[TASK on r²SCAN geometries] C2/m β-Ga2O3 with 1.67% V substitution on the Ga sublattice (6.3×10²⁰ dopants/cm³), dopants: neutral and periodic, site neighbors: 6 O, lattice: undoped r2SCAN, SOC: off (remark: not checked against measurements): mean energy of the lowest minority-spin V d level in the conduction band above the valence band edge = 5.55 eV, bottom of the lowest-lying minority-spin vanadium d band in the conduction band above the valence-band edge = 5.52 eV, E_top − E_VBM of the lowest minority-spin V d resonance in the conduction band = 5.65 eV, fractional occupation of the lowest minority-spin V d level in the CB = 0.0 %, V contribution to the lowest V d level in the conduction band, minority-spin channel = 84 %